rhombohedral FGdO was studied in WC, where its maximum spin magnetic moment on a single atom equals 6.905 Bohr magnetons.
Heusler Pd₂ScSn was studied in rev-vdW-DF2, where its mean density of states in a window of roughly ±0.2 eV centred on EF equals 0.504 states/eV per atom and its mean Fermi speed equals 4.882 10⁵ m/s.
Sc4InAl (P-6m2) (+1.5% shear strain between [0001] and [1-100]) was studied in r2SCAN meta-GGA, where its mean density of states in a window of roughly ±0.2 eV centred on EF equals 1.259 states/eV per atom, its strain energy equals 0.772 meV/atom and its shearing stress equals 0.746 GPa.
Within HSE06 hybrid DFT, Ta2Ge (I4/mcm) is found to have a calculated bandgap of 0.00 eV. Experimentally, Ta2Ge (phase not stated) has a band gap of 0 eV (a metal, no gap).